{"compound": "baddeleyite-type HfO₂", "system": "N–Ba defect pair (N_O–Ba_Hf), charge state +3, 3-fold coordinated O site, C1 symmetry", "method": "DFT (r2SCAN)", "interatomic distance d_N–O from the defect N, averaged over 2 adjacent O atoms [Å]": 1.264, "net μ_spin [μB]": 0}